Q: What does DFT (PBEsol) give for rhombohedral LiScNCl (#160)?
A: The Hill shear modulus is 40.00 GPa, the E_VRH is 101.3 GPa, the stiffness matrix element C11 is 191.9 GPa, the stiffness matrix element C12 is 60.91 GPa, the stiffness matrix element C13 is 23.45 GPa and the stiffness matrix element C33 is 97.96 GPa.

Task: estimate the MACE-MPA-0 (machine-learned potential) result for orthorhombic Co-Cu compound Co3Cu2 (#71).
Answer: Hill shear modulus 80.53 GPa, E_VRH 208.3 GPa, Poisson's ratio νH in the Hill approximation 0.293, polycrystalline longitudinal elastic wave velocity vl 5.568 km s⁻¹, isotropic aggregate VS 3.011 km s⁻¹ and elastic-constant Debye temperature TD 445.0 K

Task: estimate the rVV10+SOC result for Pb2SeS (P4/mmm).
Answer: Hill shear modulus 26.96 GPa, E_VRH 68.77 GPa, E_mix (ref. PbSe and PbS, both Fm-3m) 12.43 meV atom⁻¹, Poisson's ratio νH in the Hill approximation 0.276, polycrystalline longitudinal elastic wave velocity vl 3.389 km s⁻¹ and isotropic aggregate VS 1.886 km s⁻¹

Q: What does MACE-MPA-0 (machine-learned potential) give for orthorhombic sodium gold copper oxide Na6AuCuO4 (#65)?
A: The Hill shear modulus is 15.33 GPa and the E_VRH is 40.50 GPa.